Relaxed structures from a DFT study of these cases:
- an O vacancy with added 2 H near the interface of amorphous Hf0.5Zr0.5O2 on amorphous SiO2
- an O vacancy near the interface of amorphous Hf0.5Zr0.5O2 on amorphous SiO2

They can include metastable forms and reference structures, such as a clean host or a free molecule. Learned potentials proposed many of the starting structures, and made any amorphous part.

A periodic cell (H2Hf20O149Si35Zr20, charge +2), relaxed in r2SCAN:
226
Lattice="11 0 0 0 11 0 0 0 24.4819" pbc="T T T"
O 7.065 3.723 0.11
Hf 8.02 7.38 0.108
Si 8.021 2.403 0.207
Zr 3.275 10.753 0.266
O 0.771 8.675 0.476
O 1.205 3.317 0.57
Hf 4.318 7.583 0.936
O 7.054 1.278 0.953
O 9.322 2.828 1.122
Zr 10.63 4.68 1.166
O 6.23 8.01 1.234
O 1.564 0.265 1.344
Hf 10.786 10.278 1.254
O 9.052 8.752 1.374
O 8.692 5.899 1.501
Zr 7.283 10.107 1.475
O 3.986 0.862 1.907
O 9.103 0.175 2.026
O 3.362 9.232 1.972
Zr 2.255 2.15 2.074
O 0.617 5.962 2.357
O 4.233 3.337 2.481
O 3.421 6.69 2.526
Hf 5.7 1.933 2.701
O 0.253 1.71 3.042
O 7.402 3.005 3.013
O 0.221 9.097 2.973
O 5.867 10.795 2.951
Hf 9.278 1.932 3.125
Hf 7.868 4.992 3.154
O 9.807 4.181 3.264
Hf 1.685 7.671 3.304
O 7.562 9.116 3.301
O 1.769 3.662 3.444
Zr 9.356 8.242 3.398
O 5.932 5.447 3.641
Zr 3.724 10.478 3.554
Zr 3.9 4.99 3.655
O 2.588 1.069 3.983
O 8.331 6.616 4.333
O 8.21 0.62 4.409
Zr 0.351 5.053 4.403
O 10.932 7.151 4.529
O 2.695 8.808 4.638
O 5.374 1.678 4.655
O 2.18 6.03 4.701
Zr 6.735 10.09 4.869
Hf 1.133 2.062 4.983
O 9.967 2.39 5.261
O 9.239 9.084 5.342
O 4.728 10.156 5.261
O 3.905 3.888 5.403
O 7.585 4.376 5.481
O 6.186 8.165 5.519
O 0.279 0.228 5.561
O 4.456 6.317 5.634
Zr 6.509 6.184 5.666
O 1.264 3.903 5.888
Zr 9.227 0.404 6.132
O 10.148 5.315 6.15
Hf 4.184 8.367 6.209
Hf 4.458 2.165 6.339
Zr 9.82 7.353 6.315
O 2.436 1.595 6.637
Zr 9 3.646 6.627
Hf 2.779 5.175 6.629
O 7.332 10.664 6.769
Zr 0.999 10.122 7.014
O 8.024 6.755 7.103
O 0.522 8.095 7.203
O 8.447 1.818 7.366
O 2.885 9.65 7.374
O 4.885 0.539 7.593
O 5.928 2.865 7.621
O 3.261 6.969 7.636
O 9.982 10.33 7.769
O 3.426 3.678 7.999
O 5.127 8.739 8.009
O 1.266 5.53 8.081
O 5.821 5.713 8.146
O 0.049 2.987 8.152
Zr 6.75 0.947 8.284
Zr 1.875 2.201 8.56
O 8.763 4.213 8.64
O 1.154 0.284 8.658
Hf 1.659 7.426 8.836
Hf 7.798 6.068 8.986
Hf 4.025 10.304 9.018
Hf 5.127 3.998 9.222
Zr 10.856 4.62 9.286
O 9.805 6.512 9.298
Hf 4.866 7.301 9.389
O 3.435 1.326 9.592
O 3.175 8.455 9.746
O 6.067 10.476 9.723
Zr 10.357 10.621 9.738
O 6.923 7.619 9.837
O 0.473 8.892 9.799
O 8.382 1.098 9.899
O 3.879 5.612 10.096
O 5.954 2.315 10.174
O 6.83 4.736 10.308
O 1.476 3.57 10.388
O 1.114 6.268 10.578
Hf 7.976 3.125 10.662
O 9.066 9.243 10.716
H 8.051 0.673 10.754
O 10.997 0.991 10.961
O 9.881 3.745 11.001
Zr 10.392 7.609 11.049
H 3.975 3.579 11.107
Zr 7.037 9.289 11.11
O 5.093 8.258 11.335
O 3.863 10.557 11.334
Hf 4.224 1.607 11.467
Hf 2.52 5.095 11.55
Hf 0.314 2.626 11.953
O 8.955 6.579 12.047
O 7.485 -0.001 12.097
Si 4.181 9.256 12.255
O 2.454 1.961 12.418
O 7.861 2.518 12.497
O 0.396 7.833 12.698
O 5.482 1.536 12.947
Si 7.064 1.223 13.09
O 1.009 4.361 13.062
O 3.481 5.859 13.081
O 7.302 8.205 13.095
O 2.977 8.644 13.126
O 5.313 9.738 13.36
Si 8.412 7.037 13.482
O 0.35 1.823 13.774
Si 1.901 1.428 13.905
O 2.107 10.858 14.001
Si 6.166 8.663 14.232
O 9.642 4.189 14.342
O 7.699 5.882 14.341
Si 0.099 7.617 14.267
O 5.329 7.32 14.448
O 9.492 7.803 14.424
Si 0.236 4.586 14.534
Si 4.317 6.028 14.457
Si 2.371 9.357 14.473
O 7.486 0.87 14.599
O 5.079 4.61 14.683
O 0.47 6.155 14.802
O 2.785 2.192 14.987
O 1.01 8.702 15.03
Si 8.404 4.74 15.271
O 7.015 9.383 15.393
O 3.466 9.322 15.657
O 7.218 3.772 15.833
O 3.465 6.293 15.822
Si 7.643 10.855 15.836
O 0.693 3.842 15.881
Si 5.601 3.909 16.062
O 4.925 2.463 16.37
O 9.174 10.908 16.369
Si 3.375 2.011 16.486
O 9.154 5.386 16.539
O 3.066 0.513 16.971
O 0.273 1.435 16.955
O 6.762 0.311 17.099
Si 0.867 2.947 17.216
Si 3.364 9.95 17.155
O 5.082 4.848 17.294
Si 4.198 6.222 17.283
O 2.47 2.927 17.47
O 5.287 7.399 17.512
Si 9.979 0.661 17.573
O 4.734 9.884 17.931
O 2.349 9.064 18.041
Si 8.901 5.713 18.097
O 7.575 6.558 18.246
Si 6.172 10.418 18.297
O 9.123 1.813 18.363
O 3.09 6.48 18.432
O 0.122 3.497 18.55
O 10.15 6.568 18.625
O 7.034 9.075 18.596
Si 6.431 7.566 18.652
O 10.347 10.571 18.713
O 8.674 4.349 18.924
Si 2.579 7.872 19.132
Si 9.667 3.114 19.183
O 6.035 0.319 19.603
O 1.193 7.587 19.837
Si 10.652 7.231 19.998
O 5.902 7.179 20.14
Si 9.894 10.206 20.229
O 3.608 8.366 20.299
O 9.866 8.6 20.373
O 8.434 10.777 20.608
Si 7.033 0.537 20.83
O 9.694 2.872 20.801
O 7.219 2.122 20.967
O 10.453 6.16 21.209
Si 4.717 7.569 21.176
O 10.951 10.905 21.249
Si 8.39 2.875 21.771
O 3.975 6.277 21.816
O 7.847 4.347 22.153
O 6.305 10.994 22.161
O 5.38 8.515 22.343
Si 0.446 0.339 22.71
O 1.012 1.876 22.72
O 1.059 7.5 22.668
O 5.219 4.213 22.808
Si 10.67 6.598 22.751
O 2.613 4.119 22.897
Si 3.9 5.146 22.988
Si 6.097 9.741 23.121
O 1.742 10.283 23.058
O 8.584 2.077 23.193
Si 6.705 4.636 23.273
O 9.44 7.474 23.266
Si 1.97 2.827 23.636
Si 1.611 8.663 23.605
O 6.767 6.177 23.665
O 10.795 5.375 23.825
O 10.437 0.023 23.907
O 7.478 9.346 23.892
O 3.187 8.605 23.999
O 3.069 1.819 24.298
O 3.938 5.92 24.409
O 5.241 10.26 24.427

A periodic cell (H2Hf20O149Si35Zr20, charge +2), relaxed in r2SCAN:
226
Lattice="11 0 0 0 11 0 0 0 24.4819" pbc="T T T"
O 7.056 3.727 0.11
Hf 8.009 7.38 0.114
Si 8.009 2.406 0.212
Zr 3.271 10.752 0.273
O 0.766 8.675 0.478
O 1.199 3.319 0.575
Hf 4.307 7.577 0.946
O 7.044 1.282 0.962
O 9.313 2.832 1.123
Zr 10.623 4.68 1.17
O 6.218 8.008 1.233
O 1.557 0.265 1.341
Hf 10.78 10.28 1.254
O 9.044 8.76 1.368
O 8.683 5.92 1.529
Zr 7.273 10.109 1.477
O 3.98 0.86 1.915
O 9.096 0.177 2.021
O 3.355 9.231 1.973
Zr 2.249 2.146 2.079
O 0.624 5.949 2.355
O 4.229 3.334 2.496
O 3.414 6.683 2.535
Hf 5.694 1.931 2.721
O 0.248 1.704 3.042
O 7.394 3.011 3.018
O 0.211 9.096 2.971
O 5.851 10.789 2.963
Hf 9.271 1.933 3.12
Hf 7.86 4.997 3.182
O 9.802 4.183 3.265
Hf 1.672 7.666 3.306
O 7.544 9.107 3.293
Zr 9.341 8.235 3.383
O 1.768 3.652 3.457
Zr 3.716 10.47 3.562
Zr 3.89 4.984 3.671
O 5.922 5.449 3.664
O 2.575 1.056 3.982
O 8.187 0.619 4.393
Zr 0.352 5.043 4.406
O 8.323 6.625 4.36
O 10.919 7.144 4.51
O 2.703 8.792 4.632
O 5.367 1.679 4.674
O 2.171 6.023 4.712
Zr 6.72 10.077 4.872
Hf 1.13 2.047 4.989
O 9.972 2.381 5.245
O 9.216 9.091 5.319
O 4.713 10.162 5.282
O 3.912 3.885 5.424
O 7.588 4.38 5.484
O 6.16 8.157 5.526
O 0.277 0.215 5.589
Zr 6.487 6.176 5.691
O 4.434 6.32 5.652
O 1.264 3.889 5.9
Zr 9.212 0.393 6.105
O 10.149 5.319 6.142
Hf 4.157 8.37 6.215
Zr 9.791 7.352 6.29
Hf 4.466 2.156 6.37
O 2.44 1.587 6.644
Zr 9.013 3.639 6.621
Hf 2.771 5.168 6.642
O 7.311 10.658 6.767
O 8.013 6.747 7.116
Zr 0.934 10.127 7.084
O 0.489 8.082 7.185
O 8.431 1.817 7.314
O 2.833 9.647 7.42
O 4.886 0.536 7.643
O 5.942 2.85 7.654
O 3.246 6.967 7.655
O 9.904 10.307 7.759
O 3.428 3.667 8.005
O 5.106 8.736 8.018
O 0.029 3.012 8.145
O 1.254 5.534 8.098
O 5.803 5.705 8.141
Zr 6.789 0.929 8.311
Zr 1.852 2.218 8.543
O 8.77 4.21 8.623
O 1.017 0.359 8.671
Hf 1.622 7.445 8.831
Hf 7.787 6.027 8.987
Hf 4.019 10.291 9.029
Hf 5.125 3.971 9.244
Zr 10.838 4.628 9.303
O 9.776 6.504 9.341
Hf 4.82 7.27 9.37
O 3.361 1.287 9.605
O 0.403 8.925 9.75
Zr 10.212 10.698 9.741
O 3.146 8.436 9.763
O 6.073 10.426 9.769
O 8.367 1.118 9.869
O 6.893 7.582 9.854
O 3.872 5.583 10.104
O 5.888 2.267 10.206
O 6.837 4.665 10.271
O 1.456 3.567 10.393
Hf 7.995 3.024 10.632
O 1.105 6.292 10.592
O 9.008 9.255 10.744
O 9.866 3.711 11.004
O 10.931 0.944 11.051
H 3.942 3.56 11.117
Zr 10.391 7.652 11.05
Zr 6.984 9.194 11.09
H 7.947 0.489 11.315
O 5.054 8.196 11.342
O 3.857 10.533 11.33
Hf 4.194 1.592 11.456
Hf 2.497 5.097 11.552
Hf 0.307 2.61 11.961
O 7.525 0.057 12.124
O 8.979 6.593 12.069
Si 4.172 9.233 12.248
O 2.429 1.945 12.424
O 7.818 2.549 12.521
O 0.386 7.897 12.706
O 5.435 1.516 12.974
Si 7.015 1.296 13.148
O 1.001 4.359 13.059
O 3.467 5.863 13.081
O 7.32 8.209 13.107
O 2.991 8.649 13.16
O 5.362 9.731 13.295
Si 8.434 7.044 13.502
O 0.339 1.841 13.801
Si 1.887 1.43 13.92
O 2.084 10.859 14.023
Si 6.171 8.663 14.227
O 9.635 4.193 14.347
Si 0.105 7.635 14.272
O 7.703 5.899 14.36
O 5.319 7.332 14.436
Si 0.23 4.589 14.529
Si 4.306 6.036 14.452
O 9.498 7.818 14.452
Si 2.374 9.365 14.498
O 7.451 0.878 14.624
O 5.074 4.623 14.683
O 0.469 6.161 14.777
O 2.784 2.192 14.993
O 1.027 8.691 15.062
Si 8.402 4.746 15.279
O 6.998 9.395 15.397
O 3.484 9.348 15.669
O 7.21 3.779 15.832
O 3.459 6.309 15.818
O 0.69 3.86 15.884
Si 7.627 10.859 15.859
Si 5.593 3.923 16.065
O 4.92 2.476 16.374
O 9.161 10.923 16.374
Si 3.37 2.023 16.495
O 9.155 5.378 16.552
O 3.067 0.528 16.992
O 0.265 1.449 16.957
O 6.747 0.311 17.12
Si 0.859 2.962 17.218
Si 3.362 9.963 17.173
O 5.073 4.862 17.294
Si 4.188 6.236 17.28
O 2.463 2.942 17.473
O 5.278 7.412 17.511
Si 9.972 0.674 17.579
O 2.338 9.072 18.043
O 4.722 9.889 17.963
Si 8.893 5.718 18.105
O 7.561 6.558 18.237
Si 6.163 10.419 18.323
O 9.116 1.825 18.369
O 3.079 6.489 18.428
O 0.114 3.51 18.553
O 10.136 6.582 18.631
O 7.028 9.075 18.608
Si 6.421 7.567 18.655
O 10.338 10.58 18.714
O 8.667 4.359 18.941
Si 2.569 7.879 19.133
Si 9.662 3.124 19.192
O 6.028 0.322 19.625
O 1.183 7.593 19.838
Si 10.642 7.239 20.004
O 5.888 7.175 20.139
Si 9.892 10.215 20.233
O 3.599 8.369 20.3
O 9.86 8.61 20.379
O 8.433 10.788 20.614
Si 7.033 0.547 20.845
O 9.695 2.878 20.809
O 7.218 2.132 20.971
O 10.442 6.166 21.212
Si 4.708 7.572 21.178
O 10.954 10.912 21.247
Si 8.39 2.882 21.779
O 3.966 6.284 21.822
O 6.31 0.007 22.178
O 7.847 4.354 22.158
O 5.375 8.527 22.334
Si 0.447 0.339 22.712
O 1.012 1.876 22.725
O 1.051 7.5 22.672
O 5.215 4.217 22.802
Si 10.661 6.601 22.757
O 2.608 4.119 22.9
Si 3.894 5.147 22.99
Si 6.092 9.745 23.126
O 1.741 10.281 23.059
O 8.576 2.08 23.199
Si 6.698 4.639 23.273
O 9.431 7.476 23.272
Si 1.967 2.828 23.642
Si 1.608 8.662 23.607
O 6.759 6.181 23.665
O 10.782 5.375 23.828
O 10.432 0.021 23.904
O 7.47 9.345 23.896
O 3.184 8.601 24.002
O 3.066 1.821 24.306
O 3.933 5.915 24.414
O 5.237 10.263 24.432

A periodic cell (H2Hf20O149Si35Zr20), relaxed in r2SCAN:
226
Lattice="11 0 0 0 11 0 0 0 24.4819" pbc="T T T"
O 7.023 3.64 0.069
Hf 8.051 7.336 0.126
Si 7.985 2.33 0.182
Zr 3.262 10.742 0.258
O 1.183 3.25 0.538
O 0.722 8.629 0.471
Hf 4.319 7.587 0.877
O 7.052 1.215 0.972
O 9.315 2.734 1.048
Zr 10.596 4.651 1.131
O 6.24 7.991 1.196
O 1.537 0.257 1.278
Hf 10.754 10.246 1.254
O 8.691 5.773 1.388
O 9.04 8.704 1.371
Zr 7.293 10.038 1.503
O 3.972 0.854 1.888
O 3.408 9.244 1.918
O 9.104 0.108 2.103
Zr 2.236 2.123 2.066
O 0.64 5.921 2.258
O 4.248 3.321 2.448
O 3.427 6.683 2.44
Hf 5.711 1.924 2.696
O 7.39 3.044 2.94
O 0.241 1.688 3.014
O 0.331 9.218 2.994
O 5.848 10.787 2.971
Hf 9.263 1.947 3.114
Hf 7.881 5.044 3.15
O 9.805 4.155 3.201
Hf 1.689 7.655 3.239
O 7.537 9.106 3.328
O 1.759 3.629 3.396
O 5.931 5.511 3.515
Zr 3.96 5.006 3.588
Zr 9.465 8.5 3.62
Zr 3.74 10.45 3.565
O 2.602 1.056 3.992
Zr 0.376 5.076 4.32
O 8.169 0.711 4.429
O 8.319 6.679 4.379
O 0.032 7.159 4.443
O 2.843 8.73 4.54
O 2.256 6.008 4.625
O 5.404 1.693 4.671
Hf 1.106 2.091 4.947
Zr 6.762 10.137 4.881
O 9.97 2.409 5.242
O 3.912 3.882 5.331
O 7.514 4.37 5.35
O 4.724 10.205 5.327
O 0.3 0.218 5.527
O 9.085 9.334 5.516
O 4.52 6.326 5.644
Zr 6.608 6.252 5.648
O 6.22 8.227 5.579
O 1.282 3.901 5.842
O 10.107 5.257 5.982
Zr 9.271 0.426 6.129
Zr 9.801 7.383 6.192
Hf 4.226 8.35 6.204
Hf 4.41 2.187 6.298
Zr 8.923 3.734 6.542
Hf 2.776 5.222 6.532
O 2.352 1.54 6.667
O 7.3 10.68 6.824
O 0.384 8.476 7.128
O 8.003 6.563 7.186
Zr 1.189 10.537 7.154
O 8.39 1.899 7.257
O 2.819 9.441 7.366
O 5.888 2.875 7.625
O 3.299 6.902 7.704
O 4.676 0.689 7.782
O 1.111 5.742 7.778
O 3.432 3.757 7.883
O 10.342 10.908 7.966
O 5.075 8.754 8.078
Zr 6.775 0.973 8.207
O 0.328 2.967 8.333
O 5.741 5.705 8.327
O 8.938 4.24 8.599
Hf 1.561 7.635 8.585
Zr 2.137 2.341 8.73
O 2.061 0.328 8.992
Hf 3.971 10.235 9.038
Zr 10.977 4.752 9.2
Hf 7.789 6.041 9.15
Hf 5.123 3.946 9.265
O 9.808 6.619 9.288
Hf 4.737 7.236 9.442
O 8.454 1.018 9.698
O 6.054 10.568 9.666
O 3.056 8.446 9.764
O 6.766 7.592 9.89
O 0.37 8.981 9.883
Zr 10.134 10.743 9.944
O 3.749 2.509 10.095
O 6.197 2.168 10.231
O 6.926 4.465 10.217
O 1.113 6.342 10.249
H 6.036 1.221 10.434
O 3.936 5.514 10.369
Hf 8.234 2.908 10.489
O 1.481 3.755 10.579
O 9.017 9.225 10.8
O 9.939 3.896 10.992
Zr 10.434 7.561 10.99
Zr 6.99 9.383 10.993
O 10.926 1.076 11.111
O 4.963 8.546 11.331
O 3.952 10.922 11.361
O 8.655 6.477 11.559
Hf 2.356 5.447 11.801
Hf 3.974 1.95 11.963
Hf 0.293 2.807 11.965
O 7.207 10.919 12.236
H 3.513 3.855 12.334
Si 4.127 9.57 12.283
O 8.107 2.379 12.377
O 0.807 6.942 12.522
O 2.136 1.672 12.67
O 7.181 8.161 12.94
Si 8.294 6.942 13.046
O 2.709 9.2 12.967
Si 7.125 1.292 13.082
O 5.585 1.841 13.051
O 1.02 4.362 13.202
O 3.396 6.293 13.293
O 9.67 7.688 13.553
O 5.154 9.778 13.555
Si 0.174 7.158 14.007
O 0.173 2.304 14.076
O 7.751 5.856 14.085
Si 1.504 1.39 14.17
Si 6.213 8.723 14.183
O 1.137 10.842 14.307
Si 1.987 9.474 14.401
O 7.597 1.003 14.607
O 9.486 4.013 14.612
Si 4.293 6.238 14.618
Si 0.126 4.223 14.666
O 4.924 4.739 14.749
O 5.441 7.406 14.661
O 0.927 8.341 14.77
O 0.144 5.878 14.927
O 2.684 1.835 15.151
O 7.246 9.437 15.201
Si 8.286 4.864 15.268
O 3.086 9.577 15.562
Si 7.821 10.887 15.735
O 7.096 3.915 15.833
Si 5.492 3.939 16.049
O 3.525 6.487 16.041
O 0.655 3.804 16.147
O 4.926 2.43 16.233
O 9.37 10.895 16.239
O 8.777 5.795 16.497
Si 3.439 1.917 16.589
O 0.461 1.31 17.045
O 7.003 0.224 17.082
Si 3.46 9.921 17.088
O 3.348 0.503 17.329
O 5.007 9.614 17.316
Si 0.975 2.842 17.391
O 4.923 4.696 17.375
Si 10.097 0.556 17.54
O 2.585 2.897 17.546
Si 4.256 6.175 17.464
O 5.537 7.116 17.717
Si 8.97 5.731 18.096
O 2.58 9.055 18.11
Si 6.257 10.236 18.103
O 9.219 1.698 18.301
O 10.328 6.48 18.538
O 8.866 4.213 18.601
O 3.2 6.489 18.643
O 7.129 8.954 18.576
O 10.369 10.431 18.669
O 0.279 3.256 18.79
O 7.799 6.463 18.88
Si 6.578 7.461 18.893
Si 9.716 2.985 19.162
Si 2.657 7.906 19.253
O 5.907 0.087 19.424
O 1.203 7.696 19.832
Si 10.692 7.192 19.947
Si 9.837 10.117 20.178
O 9.81 8.509 20.309
O 5.927 7.266 20.351
O 8.351 10.69 20.444
O 3.624 8.423 20.457
Si 6.901 0.358 20.673
O 9.515 2.787 20.757
O 7.057 1.946 20.868
O 10.503 6.112 21.145
O 10.828 10.853 21.236
Si 4.681 7.546 21.332
Si 8.197 2.733 21.706
O 3.896 6.213 21.795
O 6.196 10.751 21.982
O 7.676 4.215 22.057
O 1.03 7.476 22.648
O 5.314 8.359 22.594
Si 0.367 0.293 22.694
O 0.951 1.826 22.677
Si 10.66 6.542 22.712
O 5.143 4.173 22.83
O 2.543 4.072 22.86
Si 3.822 5.097 22.99
O 1.659 10.241 23.014
O 8.428 1.957 23.128
O 9.409 7.404 23.199
Si 6.09 9.674 23.156
Si 6.645 4.58 23.267
Si 1.922 2.765 23.605
Si 1.556 8.644 23.598
O 6.782 6.112 23.659
O 10.796 5.307 23.752
O 10.367 0 23.9
O 7.498 9.338 23.875
O 3.131 8.61 23.981
O 3.062 1.774 24.209
O 3.87 5.908 24.379
O 5.244 10.285 24.41

A periodic cell (H2Hf20O149Si35Zr20), relaxed in r2SCAN:
226
Lattice="11 0 0 0 11 0 0 0 24.4819" pbc="T T T"
O 7.013 3.655 0.021
Si 7.995 2.357 0.136
Hf 8.032 7.343 0.105
Zr 3.241 10.738 0.235
O 0.727 8.624 0.441
O 1.186 3.266 0.536
O 7.058 1.229 0.908
Hf 4.301 7.57 0.911
O 9.319 2.763 1.013
Zr 10.594 4.675 1.116
O 6.221 7.984 1.188
Hf 10.752 10.238 1.211
O 1.521 0.272 1.26
O 8.691 5.782 1.349
O 9.039 8.712 1.342
Zr 7.296 10.06 1.478
O 3.95 0.857 1.855
O 3.368 9.228 1.911
O 9.124 0.138 2.052
Zr 2.241 2.142 2.053
O 0.658 5.914 2.259
O 4.23 3.318 2.438
O 3.423 6.677 2.494
Hf 5.71 1.924 2.596
O 7.387 3.051 2.863
O 5.829 10.791 2.903
O 0.26 1.764 3.007
O 0.333 9.222 2.964
Hf 9.272 1.979 3.077
Hf 7.869 5.028 3.106
O 9.803 4.181 3.178
Hf 1.676 7.656 3.256
O 7.536 9.144 3.296
O 1.83 3.663 3.448
O 5.898 5.494 3.486
Zr 3.707 10.46 3.528
Zr 3.905 4.976 3.638
Zr 9.454 8.508 3.559
O 2.586 1.065 3.95
O 8.163 0.738 4.347
Zr 0.385 5.08 4.335
O 8.307 6.709 4.314
O 10.991 7.157 4.408
O 5.466 1.689 4.569
O 2.771 8.774 4.567
O 2.234 6.012 4.691
Zr 6.731 10.182 4.841
Hf 1.124 2.116 4.944
O 9.963 2.468 5.227
O 7.531 4.386 5.27
O 4.693 10.245 5.27
O 3.969 3.9 5.445
O 9.113 9.336 5.447
O 0.277 0.294 5.535
Zr 6.559 6.28 5.494
O 6.183 8.27 5.52
O 4.494 6.367 5.638
O 1.304 3.897 5.921
O 10.137 5.271 5.994
Zr 9.205 0.511 6.086
Zr 9.676 7.351 6.104
Hf 4.541 2.113 6.223
Hf 4.198 8.405 6.206
Zr 8.892 3.786 6.55
O 2.51 1.624 6.568
Hf 2.796 5.218 6.62
O 7.281 10.778 6.741
Zr 0.91 10.198 7.033
O 7.909 6.472 7.098
O 0.399 8.209 7.09
O 8.408 1.947 7.279
O 2.797 9.596 7.388
O 4.856 0.599 7.615
O 5.933 2.881 7.581
O 3.302 6.982 7.684
O 9.976 10.569 7.787
O 1.218 5.671 8.013
O 5.1 8.794 8.028
O 3.41 3.85 8.143
Zr 6.814 0.978 8.304
Zr 2.016 2.218 8.45
O 0.244 3.034 8.482
O 5.676 5.725 8.457
O 8.929 4.302 8.586
O 1.22 0.342 8.684
Hf 1.616 7.63 8.679
Hf 3.993 10.375 9.015
Hf 7.752 6.02 9.063
Hf 5.229 3.863 9.235
Zr 10.91 4.78 9.345
O 9.724 6.651 9.338
Hf 4.833 7.386 9.418
O 3.46 1.416 9.639
O 8.499 1.101 9.745
O 0.391 9.034 9.743
O 6.064 10.485 9.673
H 3.097 5.318 9.77
O 6.901 7.66 9.826
O 3.129 8.577 9.754
Zr 10.302 10.884 9.761
O 6.06 2.174 10.158
O 6.955 4.535 10.276
O 3.605 5.832 10.422
O 1.016 6.558 10.387
Hf 8.129 2.891 10.654
O 1.478 4.077 10.821
O 9.112 9.406 10.79
H 4.179 3.56 10.894
Zr 10.338 7.723 10.934
O 0.093 1.16 11.03
Zr 7.079 9.402 11.018
O 9.892 3.82 11.068
O 5.087 8.345 11.356
O 3.942 10.666 11.368
Hf 4.294 1.711 11.505
O 8.81 6.622 11.8
Hf 0.38 2.797 12.021
Hf 1.992 5.705 12.024
Si 4.165 9.329 12.253
O 7.241 10.854 12.336
O 2.529 2.082 12.485
O 7.997 2.371 12.52
O 0.525 7.095 12.7
O 2.806 8.734 12.92
O 5.512 1.698 13.037
O 7.166 8.148 13.027
Si 7.054 1.22 13.172
Si 8.286 6.968 13.258
O 0.93 4.475 13.41
O 3.385 6.044 13.393
O 5.105 9.68 13.56
O 0.404 1.939 13.849
Si 1.945 1.516 13.93
O 2.123 10.935 14.012
O 7.682 5.748 14.115
O 9.454 7.72 14.114
Si 0.035 7.434 14.233
Si 6.158 8.663 14.242
Si 2.23 9.383 14.312
O 7.478 0.963 14.713
Si 4.329 6.085 14.69
O 5.412 7.31 14.679
O 0.786 8.775 14.677
O 9.636 4.186 14.773
O 5.03 4.624 14.845
Si 0.21 4.601 14.895
O 2.816 2.199 15.081
O 0.348 6.199 15.205
O 7.129 9.396 15.305
Si 8.287 4.879 15.352
O 3.2 9.127 15.565
Si 7.751 10.835 15.814
O 7.196 3.842 15.951
O 3.551 6.314 16.106
Si 5.584 3.844 16.164
O 0.779 3.854 16.192
O 9.321 10.863 16.25
O 5.034 2.332 16.366
Si 3.489 1.888 16.513
O 8.701 5.906 16.536
O 3.252 0.361 16.922
O 0.429 1.311 16.984
Si 3.449 9.779 17.02
O 6.99 0.165 17.194
Si 1.029 2.788 17.386
Si 10.08 0.557 17.514
O 4.994 4.612 17.48
Si 4.312 6.089 17.525
O 4.962 9.573 17.465
O 2.631 2.731 17.6
O 5.599 7.046 17.715
Si 8.976 5.772 18.122
O 2.521 9.031 18.097
Si 6.229 10.192 18.212
O 9.222 1.704 18.293
O 8.945 4.226 18.529
O 10.336 6.534 18.522
O 3.254 6.477 18.681
O 7.1 8.911 18.689
O 10.367 10.443 18.652
O 0.328 3.213 18.781
Si 6.576 7.401 18.948
O 7.827 6.434 18.995
Si 9.756 2.99 19.132
Si 2.666 7.896 19.248
O 5.881 0.067 19.515
Si 10.702 7.209 19.949
O 1.229 7.653 19.853
Si 9.849 10.142 20.166
O 9.842 8.536 20.317
O 5.866 7.154 20.366
O 3.631 8.455 20.434
O 8.364 10.71 20.457
Si 6.923 0.396 20.707
O 9.541 2.84 20.729
O 7.089 1.989 20.826
O 10.48 6.117 21.13
O 10.858 10.883 21.203
Si 4.652 7.564 21.336
Si 8.22 2.782 21.67
O 3.828 6.277 21.853
O 7.678 4.256 22.022
O 6.248 10.86 22.061
O 5.327 8.431 22.531
O 1.018 7.483 22.619
Si 0.38 0.301 22.671
O 0.95 1.836 22.673
Si 10.649 6.548 22.694
O 5.131 4.212 22.782
O 2.534 4.086 22.861
Si 3.804 5.118 23.004
O 1.673 10.243 22.999
O 8.459 2.001 23.087
Si 6.634 4.606 23.225
O 9.397 7.407 23.187
Si 6.086 9.716 23.159
Si 1.919 2.776 23.6
O 6.759 6.136 23.627
Si 1.566 8.635 23.573
O 10.803 5.317 23.733
O 7.487 9.346 23.876
O 10.366 10.989 23.858
O 3.14 8.588 23.967
O 3.058 1.779 24.194
O 3.87 5.883 24.419
O 5.229 10.293 24.419
